{"formula": "amorphous Si46Ge29Al13B12 oxide", "xc": "r2SCAN with HSE06's shift", "remark": "a learned potential made the glass", "calculated Tauc gap [eV]": 5.728, "optical constant n at 633 nm": 1.535}
{"formula": "amorphous Fe65Ge35", "xc": "DFT (r2SCAN)", "remark": "a learned potential made the glass", "harmonic cV at 100 K [kJ/(kg K)]": 0.243, "harmonic cV at 150 K [kJ/(kg K)]": 0.314, "harmonic cV at 200 K [kJ/(kg K)]": 0.348, "harmonic cV at 250 K [kJ/(kg K)]": 0.367, "harmonic cV at 300 K [kJ/(kg K)]": 0.377, "harmonic cV at 400 K [kJ/(kg K)]": 0.389}